First-principles data

Crystal  System  Theory  Remark  Tungsten 4f7/2 electron binding energy below the Fermi level after calibration against a single experimental peak [eV]  W 4f7/2 BE shift from the substrate signal [eV]
clean W(110)  surface W atom (bonded to 10 W, and to C and Ru of the adsorbate; 0.1 Å above the adsorbate-free surface's top heavy atom; one of 2 alike) beside intact adsorbed (2,4-dimethylpentadienyl)(ethylcyclopentadienyl)ruthenium, coverage 0.88 per nm²  RPBE ΔSCF on r²SCAN+rVV10 geometries  its lab check passed, but had no case like this; partly dissociated, with a bond stretched by over 18%  31.36  -0.03